DFT results

hexagonal SrCo3B2 (P6/mmm), V(B)⁰, 36-site supercell, all Δμ = 0 relative to the elemental phases by r2SCAN → formation enthalpy 2.19 eV
hexagonal La10In3Sb3 (P-62m), In(La)⁰ (14-fold site), 32-site supercell, all Δμ = 0 relative to the elemental phases by LDA (remark: doubtful: it includes the strain energy of another functional's geometry) → formation enthalpy 0.58 eV